Formula & Symmetry & Theory & Result \\
\hline
Mg2Zn2Ga7 & C2/m & r2SCAN & EFG V$_{zz}$ (Mg) 0.69 ×10²¹ V/m²; electric field gradient asymmetry η at the magnesium nucleus 0.94; magnitude of the Mg quadrupole coupling constant 3.32 MHz; highest nuclear quadrupole resonance frequency of magnesium 0.888 MHz; EFG V$_{zz}$ (Zn) 2.06 ×10²¹ V/m²; electric field gradient asymmetry η at the zinc nucleus 0.27 \\
Ti8Nb2Ir & C2/m & r2SCAN & ΔE$_{f}$ -0.20 eV/atom \\
Sc3Ag4Zn4 & Immm & r2SCAN & colour parameter L* 80; redness (a*) 2; CIE b* 9; chroma (C*$_{ab}$) 9 \\
EuRuCdH$_{6}$ & F-43m, cubic & r2SCAN & electron effective mass for density of states calculations 0.82 m_0; CB effective density of states at room temperature 1.9e+19 cm^-3; spacing of the two lowest conduction bands in the spin channel of the CBM 1.08 eV; E$_{CBM}$(opposite spin) − E$_{CBM}$ 0.15 eV; hole density-of-states effective mass 50 m_0; N$_{v}$ at room temperature 8.8e+21 cm^-3 \\